[PET-OMat-S (machine-learned potential)] Ni₃Ga in I4/mmm: compression modulus = 181 GPa
[r2SCAN] Fe₈Pd₃Pt₂Ni₃ in Amm2: magnetic moment per atom = 1.73 μB/atom
[r2SCAN] Ca₃W₂N₆ in I4/mmm: V/N = 13.6 Å³/atom
[HSE12s] SiMnSe₄ in C2/m, +1% (100) biaxial strain, out-of-plane dimension fixed: computed band gap Eg = 0.00 eV
[HSE06] rocksaline MgWN₂: C13 = 92.61 GPa, C33 = 579.5 GPa, C44 = 186.9 GPa, Voigt-Reuss-Hill Poisson ratio ν_VRH = 0.195, aggregate compressional wave velocity VP = 7.538 km/s, transverse wave speed cT in a polycrystalline solid = 4.638 km/s
[PBEsol] Fr₂CuCl₅ in P4/mmm: V/N = 32.5 Å³/atom
[MEAM (force field)] V₇Ni in I4/mmm: C44 = 74.06 GPa, Voigt-Reuss-Hill Poisson ratio ν_VRH = 0.332, aggregate compressional wave velocity VP = 6.316 km/s, transverse wave speed cT in a polycrystalline solid = 3.164 km/s, Debye temperature ΘD from the average sound velocity = 446.9 K
[r2SCAN] LaAg₅Se₄ in C2/m, biaxially strained by +0.8% in the (100) plane: maximum distance from La to its first-shell neighbors = 3.083 Å, ε⊥ (normal to the (100) plane) = -0.837 %
[r2SCAN] MgVBr₆ in R3̄, biaxially strained by -3% in the (0001) plane: DOS near EF (about ±0.2 eV) = 0.504 states/eV per atom, spin polarisation in the vicinity of the Fermi level = 99.81 %, maximum site-projected spin moment = 1.401 μB, E(ε) − E(0) = 8.871 meV atom⁻¹, avg. in-plane stress (+ = tension) = -1.940 GPa
[r2SCAN] Fe₅Ni₄Si₃ in C2/m (remark: doubtful: it includes the strain energy of another functional's geometry): ΔHf = -0.23 eV/atom
[vdW-DF-cx] SrMgYTaO₆ in F4̄3m: average electron effective mass = 1.06 m0
[r2SCAN] Cd₂Zn₅Te₇ in R3m, +1% (0001) biaxial strain, out-of-plane dimension fixed: computed minimum vertical band gap = 1.317 eV
[r2SCAN] Li₃CrH₆ in C2/m: Debye temperature ΘD from the average sound velocity = 591.5 K
[PBEsol] Na₂FeC₅N₆H₄O₃ in Pnnm, biaxially strained by -3% in the (001) plane (remark: doubtful): hole effective mass mh* harmonically averaged over directions = 5.229 m0
[PET-OMAD-S (machine-learned potential)] ScIn₂Al₂Sb₅ in R3m: ΔHf = -0.14 eV/atom
[r2SCAN] Ba₂PtCu in R3m, -2.25% (0001) biaxial strain, out-of-plane dimension fixed: DOS near EF (about ±0.2 eV) = 0.908 states/eV per atom, average band velocity magnitude at EF = 3.133 10⁵ m/s, E(ε) − E(0) = 9.995 meV atom⁻¹, avg. in-plane stress (+ = tension) = -1.921 GPa
[r2SCAN] ZnWN₂ in P6₃mc, pressurized to 10 GPa: V/N = 10.3 Å³/atom
[HSE06] CdZrSi₂O₇ in C2: computed minimum vertical band gap = 5.652 eV, hole effective mass mh* harmonically averaged over directions = 1.959 m0
[MVS] C₃H₁₂GaN in R3m (remark: doubtful): average electron effective mass = 2.33 m0
[HSE06] Ni4Cu3 in I4/mmm, -0.75% biaxial strain in the (001) plane: DOS near EF (about ±0.2 eV) = 0.372 states/eV per atom, spin polarisation in the vicinity of the Fermi level = -45.74 %, maximum site-projected spin moment = 0.932 μB
[rVV10] TaTe₂ in R3̄m: ΔHf = -0.23 eV/atom
[r2SCAN] Ti₂Ir₃Ni₂Al₃ in P4mm: crystal density = 10.79 g/cm3, mean nearest-neighbour distance = 2.565 Å, unit-cell edge length a = 2.923 Å, length of lattice vector c = 15.69 Å, average distance from the Ir site to its 14 nearest neighbors = 2.801 Å
[HSE06] La₃In₄Ge₂ in C2/m, +3% (001) biaxial strain, out-of-plane dimension fixed: computed band gap Eg = 0.00 eV
[PBEsol] FeRh2S4 in P-1, +2% uniaxial strain along [001], other dimensions held: DOS near EF (about ±0.4 eV) = 0.534 states/eV per atom, maximum site-projected spin moment = 1.162 μB, E(ε) − E(0) = 2.652 meV atom⁻¹, uniaxial tensile stress (negative in compression) = 3.139 GPa